Within r²SCAN, an O atom (bonded to 2 In, 1 Ga and 1 Zn; 3.53 Å from the defect) at interstitial H (charge -1; as a hydroxyl; nearest metals Zn at 2.6 Å, Zn at 2.7 Å, In at 2.7 Å, Ga at 3.0 Å and Zn at 3.2 Å) in a-InGaZnO (In:Ga:Zn = 2:1:2) (remark: not checked against measurements; a learned potential made the glass; it may ionize in a larger cell; metals trap two of the electrons, and in HSE06 such forms are almost never as stable as charge +1; includes a lasting rearrangement of the glass; without the cell's charged background, about 0.2 eV higher per unit of positive charge; with the core hole its sign may differ) is found to have an O 1s BE shift (initial state only) vs. mean O BE of the defect-free film of -0.24 eV and an initial-state oxygen 1s core-electron binding energy minus that of the same atom without the defect of 0.11 eV. AlN (wurtzite), Fe content 25% of cation sites (fully relaxed Al36Fe12N48 supercell, one special quasi-random structure) was studied in r²SCAN+rVV10 (remark: not checked against measurements; an electronic state is unsure), where its lattice constant a equals 3.140 Å and its c-axis length equals 5.023 Å. palladium monosilicide (PdSi) (Pnma) (MnP-type, b < a < c, uniaxial tension along [100], all other stress components relaxed) was studied in r²SCAN, where its small-strain Young's modulus equals 178 GPa. Within r²SCAN, the vacancy-P pair (V_Si–P_Si) in zinc-blende Si0.5Ge0.5 (alloy with ordered site occupancy, spin-only moment 2 μ_B at charge state -1, 1 μ_B at charge state -2) (remark: the same atoms are lower as another defect; the spin is unsure; such energies were too low in their lab check) is found to have a vertical excitation energy from the defect level to the CBM, initial charge state -2 of 0.28 eV, a vertical photoluminescence energy for hole capture at charge -2 of 0.49 eV and a vertical optical transition energy for hole ionization at q = -1 of 0.74 eV.